compound & symmetry & experiment & method & formation energy [eV per atom] \\
\hline
rhombohedral MoCo3Ni8 & R-3m & - & r2SCAN & 0.09 \\
DyICl2 & C2/m & - & r²SCAN+rVV10 & -2.32 \\
trigonal MgBeSiC2 & P3m1 & - & HSE06+D3 & -0.20 \\
PbCl2-type BaCl2 & - & formation enthalpy = -860.1 kJ/mol (298.15 K) & r2SCAN & -2.95 \\
monoclinic Sr4U2O9 & P21/c & Sr2UO4.5 (alloy): formation enthalpy = -2494 kJ/mol (298.15 K, solution calorimetry) & r²SCAN+U & -3.45 \\
orthorhombic Li2ZrO3 & Fddd & Li2ZrO3 (C2/c): formation enthalpy = -1760.2 kJ/mol (298.15 K) & PBE0 & -2.82 \\
rhombohedral Ga15Al16Si2As31 & R3m & - & HSEsol & -0.48 \\
orthorhombic Pt3Si & Pnma & Pt3Si (phase not stated): formation enthalpy = -211 kJ/mol (298 K) & r2SCAN & -0.53 \\
RbLuO2 & P63/mmc & - & r²SCAN+rVV10 & -3.01 \\
CuCrO4 & P-1 & - & r²SCAN+U+rVV10 & -1.32 \\
tetragonal Li3TaTe4 & I-42m & - & r²SCAN+rVV10 & -0.70 \\
rhombohedral ZrSn(BO3)2 & R-3 & - & r2SCAN & -2.62 \\
tetragonal Ba3SrIn4O10 & P42/mmc & - & r2SCAN & -2.30 \\
orthorhombic Ti2AgC & Pmmn & - & r2SCAN & -0.55 \\
tetragonal Ba2CaO2I2 & I4/mmm & - & r²SCAN+rVV10 & -2.66 \\
trigonal In4Ga8O15(AsO4)2 & P321 & - & r²SCAN+rVV10 & -1.85 \\
tetragonal B2CS & I-42d & - & HSE06 & -0.22 \\
monoclinic Sc4Mg11Si & P21/m & - & r2SCAN & -0.09 \\
monoclinic CdZn3Be4Se8 & Pm & - & r2SCAN & -0.85 \\
hexagonal Li3RuIr6 & P-6m2 & - & r²SCAN+rVV10 & 0.00 \\
trigonal Ca11PbO12 & P-3m1 & - & HSE06 & -2.80 \\
monoclinic Y4O3(O2)3 & C2/m & - & r²SCAN+rVV10 & -2.93 \\
orthorhombic MnO2 & Pbca & MnO2 (pyrolusite, P42/mnm): formation enthalpy = -124.2 kcal/mol, or -1.795 eV/atom (298 K) & r2SCAN & -1.97 \\
LaPt4Hg & F-43m & - & r2SCAN & -0.86 \\